First-principles data

| formula | system | theory | remark | average adatom–adatom binding energy per atom of the cluster, isolated-adatom reference (positive = attractive) [eV] | single-atom removal energy, referenced to an isolated adatom on the surface [eV] |
|---|---|---|---|---|---|
| a 2-atom Ir cluster on bare TiN(111), ending in Ti | lowest form found, unreacted with the surface | GGA-PBEsol | the same calculation in r2SCAN+rVV10 missed its lab check; includes a change of the slab's own moment; the program warned about an electronic state; the slab's magnetism may be an artefact | -0.03 | -0.05 |